First-principles data

[DD-r2SCANH with spin-orbit coupling] VTl3O4 (I-43m): calculated band gap Eg = 3.27 eV